Computed values

HSE06 predicts that Y₂Te₂Se (R-3m) has a calculated lowest direct bandgap of 1.85 eV and a calculated electronic band gap Eg with SOC included of 0.95 eV.
HSE06 gives Mg₂ScO₂(BO₃) (Pbam) a calculated lowest direct bandgap of 5.58 eV.
HSE06 predicts that Cs2KYH6 (Fm-3m) has a calculated lowest direct bandgap of 3.90 eV and a calculated electronic band gap Eg with SOC included of 3.89 eV.
HSE06 gives SnO(SO₄) (C2/c) a calculated lowest direct bandgap of 4.97 eV.